Calculated properties

Within r2SCAN meta-GGA, trigonal CoHfN$_{2}$ in P3m1 is found to have a formation energy of -1.0 eV per atom.
Within r2SCAN meta-GGA, tetragonal NaMnAs in P4/nmm is found to have a formation energy of -0.7 eV per atom.
Within r2SCAN meta-GGA, D8m pentatungsten trisilicide is found to have a formation energy of -0.2 eV per atom. When it is measured, the formation enthalpy is -167 kJ/mol (298 K).
hexagonal SrCe$_{2}$O$_{4}$ in P6$_{3}$/mmc was studied in r2SCAN meta-GGA, where its formation energy equals -3.4 eV per atom.
trigonal Ni$_{2}$Ir$_{5}$Au$_{2}$ in P$\bar{3}$m1 was studied in r2SCAN meta-GGA, where its formation energy equals 0.1 eV per atom.
Within r2SCAN meta-GGA, cubic Hf$_{2}$SiN$_{4}$ in Fd$\bar{3}$m is found to have a formation energy of -1.4 eV per atom.
monoclinic Ba$_{3}$Fe$_{2}$O$_{8}$ in C2/m was studied in r2SCAN+U, where its formation energy equals -2.1 eV per atom.
Within HSE06+D3, orthorhombic Bi$_{2}$Se$_{2}$S in Pnma is found to have a formation energy of -0.4 eV per atom.
Within r2SCAN meta-GGA, monoclinic Pb$_{3}$InRu$_{4}$O$_{14}$ in C2 is found to have a formation energy of -1.3 eV per atom.
Within r2SCAN meta-GGA, RbBaPtAu2 in Cmcm is found to have a formation energy of -0.6 eV per atom.
Within r2SCAN+rVV10, tetragonal Na$_{2}$ZnSiSe$_{3}$S in P$\bar{4}$m2 is found to have a formation energy of -1.0 eV per atom.
Within r2SCAN meta-GGA, trigonal NiCuGa$_{3}$ in P3m1 is found to have a formation energy of -0.3 eV per atom.